Calculated properties

HSE06 hybrid DFT gives Sr<sub>2</sub>AlNbO<sub>6</sub> in P4/mmm, no. 123 a calculated smallest valence-to-conduction band gap at the same k-point of 2.255 eV.

DFT (PBEsol) gives Cu<sub>2</sub>InGaO<sub>4</sub> in P-3m1, no. 164 (+1% strain applied along the [0001] axis) a strain energy E<sub>s</sub> of 1.229 meV/atom and a uniaxial stress (tension positive) of 3.250 GPa.

rVV10 predicts that ZrTaWN<sub>3</sub> in P3m1, no. 156 has a density of electronic states g(E) within roughly 0.2 eV on either side of the Fermi level of 0.452 states/eV per atom.

PBE+D3 predicts that InGaN2 in P3m1 has a V/N of 13.9 Å3/atom.

rigid-ion Morse (force field) predicts that K2NiF4-type Ba<sub>2</sub>SnO<sub>4</sub> ((001) in-plane biaxial strain of -3.6%) (remark: without LO-TO splitting) has a highest Γ-point phonon frequency of 821 cm⁻¹.

DFT (PBE) gives RuFeNiAl in F-43m, no. 216 (+1.6% strain applied along the [111] axis) a net spin moment of 1.03 μB per atom.

MACE-MPA-0 (machine-learned potential) gives InGaNSb in Pmm2 (remark: doubtful: it relaxed to a cell whose proportions differ from the given one's by over 8%) a lowest ω<sub>opt</sub>(Γ) (< 0 if imaginary) of 68.75 cm⁻¹.

r2SCAN+rVV10 gives an isolated sheet of SnZrS<sub>4</sub> a calculated smallest valence-to-conduction band gap at the same k-point of 1.833 eV.